Calculated properties

compound  symmetry  method  remark  formation energy [eV/atom]
C15 LaRh2  Fd-3m  PET-OMat-S (machine-learned potential)  -  -0.68
Li2NaAs  Fm-3m  LDA  -  -0.64
La2Bi  I4/mmm  PBEsol  -  -0.78
PtMo2Ta  P42/mmc  PET-MAD-S 1.6 (machine-learned potential)  -  -0.22
Hf2CB  R-3m  PBEsol  -  -0.73
Heusler YAu2In  Fm-3m  PBEsol  -  -0.74
Zr3TiN4  P4/mmm  r2SCAN  -  -1.90
SrAl2Ge2  P-3m1  RPBE  doubtful: it includes the strain energy of another functional's geometry  -0.35
Ru3TaTi2  P4/mmm  PBE  -  -0.60
K4I3Cl  Pm-3m  PBE+D3(BJ)  doubtful: it includes the strain energy of another functional's geometry  -1.87
AlScN2  P3m1  PET-OMAD-S (machine-learned potential)  -  -1.55
ZrSiC2  R3m  MACE-MPA-0 (machine-learned potential)  -  0.14
NbHfGe2  P4/mmm  r2SCAN  -  -0.40
HfNbTiN3  I4mm  r2SCAN+SOC  doubtful: it includes the strain energy of another functional's geometry  -1.66
In3AlSb4  P-43m  PBEsol  -  -0.08
W2CSi  P-6m2  r2SCAN  -  0.02